DFT results

Q: What does LDA give for a HfSiSe(100) slab (P4/nmm) (7.2 Å thin film)?
A: The ionization potential is 4.88 eV.

Q: What does PBEsol give for a (001)-oriented film of MgS (~10 Å thick, outermost Mg replaced by Ca)?
A: The ionization potential is 4.53 eV.

Q: What does HSE06 give for a sheet of As2S3 (P21/c) (2 layers)?
A: The ionization potential is 6.29 eV.

Q: What does r2SCAN+rVV10 give for a two-dimensional crystal of r-BN (1-layer slab)?
A: The ionization potential is 6.05 eV.